First-principles data

| Compound | Case | Method | Remark | ΔE_B(O 1s) with respect to the pristine-film O average [eV] |
|---|---|---|---|---|
| amorphous mixed oxide of indium, gallium and zinc in the atomic proportions 2:1:3 | O atom (neighbours Ga at 1.90 Å (which has 5 O), Zn at 2.09 Å (5 O), In at 2.10 Å (5 O), Zn at 2.12 Å (4 O); 3.79 Å from the defect) at interstitial H (charge -1; as H on metal; nearest metals Zn at 1.6 Å, Zn at 1.9 Å, Zn at 2.8 Å, Zn at 3.0 Å and In at 3.1 Å) | r2SCAN ΔSCF | not checked against measurements; a learned potential made the glass; the structure isn't a minimum in HSE06; usually not the lowest form at this charge; without the cell's charged background, about 0.2 eV higher per unit of positive charge | -0.05 |